Computed values

GaAl2Sb3 (P3m1) (at 3 GPa) was studied in PET-OMat-S (machine-learned potential), where its volume equals 29 Å³/atom.
Within PET-OMat-S (machine-learned potential), FeNiGe2 (Pmc21) (biaxially strained by -2.25% in the (001) plane) is found to have a volume of 13 Å³/atom.
Within DFT (r2SCAN), ordered W0.5Mo0.5O3 (Fm-3m) is found to have a volume of 14 Å³/atom.
Within MACE-MPA-0 (machine-learned potential), Re4As6S3 (R3m) (-1% strain applied along the [11-20] axis) is found to have a volume of 19 Å³/atom.